titanium disilicide (TiSi2) (Cmcm), vacancy-assisted rhenium migration, on Ti's site, paired with a vacancy of Ti, axes a < c < b | r2SCAN meta-GGA | Bader charge on Re at the saddle point: -0.58 e | magnetic moment of Re at the transition state: 0.05 μB | transition-state relaxation volume: 2.6 Å³ | shortest Re–Si separation in the transition-state geometry: 2.50 Å | shortest Re–Ti separation in the transition-state geometry: 3.09 Å
Re atom occupying an W site in amorphous W50Si20N30, mean over sites | r2SCAN meta-GGA (remark: a learned potential made the glass) | atoms-in-molecules (AIM) charge on Re: 0.37 e | volume assigned to rhenium by Bader partitioning of the charge density: 15.9 Å³ | magnetic moment on Re: 0 μB | distance between Re and the closest atom: 2.03 Å